Calculated properties

At the DFT-r2SCAN level, Pu3Ga4Al7 (space group #12) shows a magnetic moment of 0.0 μB/atom.
According to r2SCAN+rVV10, C18H12ClN2O2Rh (space group #2) has a distance to the next valence band of 0.11 eV.
At the r2SCAN+rVV10 level, Tl2US4 (space group #55) shows a volume of 27 Å³/atom.
At the DFT-r2SCAN level, Nb5Sb (space group #65) shows a mean Bader basin volume (Nb) of 17.5 Å³ and a mean Bader basin volume (Sb) of 23.5 Å³.
At the DFT-r2SCAN level, ScCo4Ge6 (space group #121) shows a quadrupole coupling size (Co) of 32.9 MHz and a highest NQR line (Co) of 7.04 MHz.
At the DFT-r2SCAN level, BaCoNiGe2 (space group I-4m2) shows an elastic constant (C11) of 137 GPa, an elastic constant (C12) of 8.5 GPa, an elastic constant (C13) of 46.2 GPa, an elastic constant (C33) of 70.0 GPa, an elastic constant (C44) of 40.5 GPa and an elastic constant (C66) of 24.7 GPa.
According to r2SCAN+SOC, Al2Te5 (space group Cmc21) has a valence spin splitting of 120 meV, a valence spin splitting coefficient α of 1.4 eV Å and a conduction spin splitting of 44 meV.
At the DFT-r2SCAN level, Mg5Ag (space group #189) shows a unscreened plasma energy of free electrons of 6.00 eV, a least unscreened plasma energy over polarisations of 5.72 eV, a lowest plasmon of 10.83 eV, a plasmonic quality −ε1/ε2 at 633 nm of 2.0, a sunlight absorbed by an opaque piece of 17 % and a daylight through a 10 nm film of 18 %.
According to DFT-r2SCAN, Y2Rh3Zn (space group #194) has a formation energy of -0.7 eV/atom.
At the DFT-r2SCAN level, LaSc3 (space group #187) shows a width of hyperbolic range of 0.00 eV and a mean interband ε2 from 800 to 2500 nm of 46.
According to r2SCAN+rVV10, MgGa2Cl6 (space group #15) has an electrons per atom (filled shells, Ga 4s) of 1.0, a band centre from the valence band top (filled shells, Ga 4s) of -6.25 eV, an electrons per atom (filled shells, Ga 4p) of 1.6, an electrons per atom (filled shells, Cl 3p) of 5.5 and a band centre from the valence band top (filled shells, Cl 3p) of -1.92 eV.
According to r2SCAN+U shifted to the HSE06 gap, Gd2CrSbO7 (space group Imma) has a refractive index at 589 nm (along a) of 2.09, a refractive index at 589 nm (along b) of 2.04 and a refractive index at 589 nm (along c) of 2.05.
According to DFT-r2SCAN, BaGa4O7 (space group #31) has an electron density of states mass of 0.36 m_e, an effective density of conduction states at 300 K of 5.4e+18 per cm³, a distance to the next conduction band of 1.01 eV, a hole mass of 5.0 m_e, a hole density of states mass of 6.3 m_e and an effective density of valence states at 300 K of 4e+20 per cm³.
According to DFT-r2SCAN, Ti8Se3 (space group #12) has a bulk modulus of 124 GPa.
According to DFT-HSE06, C14H11N3O4 (space group #4) has a calculated band gap of 3.0 eV.
At the r2SCAN+rVV10 level, C12H12Br3N2Sb (space group #2) shows an electrons per atom (filled shells, Sb 5s) of 1.9, a band centre from the valence band top (filled shells, Sb 5s) of -7.39 eV, an electrons per atom (filled shells, Sb 5p) of 1.8, a band centre from the valence band top (filled shells, Sb 5p) of -3.62 eV, an electrons per atom (filled shells, Br 4p) of 5.4 and a band centre from the valence band top (filled shells, Br 4p) of -1.85 eV.